Simulation summary

ordered Hg0.4Zn0.6Te (C2, no. 5) | r2SCAN meta-GGA | cell volume per atom: 31.1 A^3/atom
Zr2TiN2 (C2/m, no. 12) | r2SCAN meta-GGA | mass density: 6.36 g/cm3 | ΔE vs. competing phases: 9 meV per atom | cohesive energy (E_coh): 6.77 eV atom⁻¹ | density of states at the Fermi level: 0.35 per eV per atom
GdZrO4 (P-1, no. 2) | r2SCAN meta-GGA | calculated smallest direct gap: 3.78 eV
Sc18Mo8NiB (P-6m2, no. 187) | a learned potential, on a structure that the potential relaxed and DFT didn't | MLIP-relaxed volume (no DFT relaxation): 19.96 A^3/atom | MLIP formation energy (MLIP-relaxed structure, no DFT relaxation): -0.011 eV atom⁻¹ | ΔE_MLIP vs. competing phases (MLIP-relaxed, not DFT-relaxed): 75 meV per atom
aluminum arsenate (C2221, no. 20) | HSE06 hybrid DFT | calculated smallest direct gap: 6.28 eV | mass density: 2.85 g/cm3 [experimental value: AlAsO4 (P3121): density 3.25 g/cm³]
Mo5Si2 (C2, no. 5) | r2SCAN meta-GGA | net magnetization: 0.00 μB per atom
Pt2MnAl (I4/mmm, no. 139) | r2SCAN meta-GGA | maximum magnetic moment on an individual atom: 3.97 μ_B | μ_0M: 0.88 T | absolute spin polarisation at the Fermi level: 15 % | energy gain of the FM state over the most stable alternative spin configuration: 53 meV per magnetic atom
AgCuSF6 (P1, no. 1) | r2SCAN+rVV10 | cell volume per atom: 13.8 A^3/atom
YFe3Al2 (P6/mmm, no. 191) | r2SCAN meta-GGA | shear modulus G: 66 GPa | Young's modulus (Y): 165 GPa
Mg2SiO4 (Cmmm), (201) surface | r2SCAN meta-GGA | surface energy γ: 0.82 J/m2
MgSb2S4 (C2/m, no. 12) | HSE06 hybrid DFT | calculated band gap E_g: 2.15 eV
ZrTiCrMn2Ni (Cm, no. 8) | r2SCAN meta-GGA | maximum magnetic moment on an individual atom: 3.04 μ_B | μ_0M: 0.25 T | absolute spin polarisation at the Fermi level: 17 %
Ba2SrGe2 (Pnma) | r2SCAN meta-GGA | cell volume per atom: 33.7 A^3/atom
BaLa2Re4O12 (Pm) | HSE06 hybrid DFT | maximum magnetic moment on an individual atom: 1.25 μ_B | μ_0M: 0.00 T | energy gain of the FM state over the most stable alternative spin configuration: -414 meV per magnetic atom
BaBiSbSe2 (P21/m, no. 11), without spin polarization | r2SCAN meta-GGA | cell volume per atom: 33.5 A^3/atom
trivanadium heptoxide (P21/m, no. 11) | r2SCAN+U+rVV10 | mass density: 3.22 g/cm3 | ΔE vs. competing phases: 49 meV per atom | density of states at the Fermi level: 0.12 per eV per atom [experimental value: V3O7 (C2/c): density 3.46 g/cm³ (single crystal, macroscopic density)]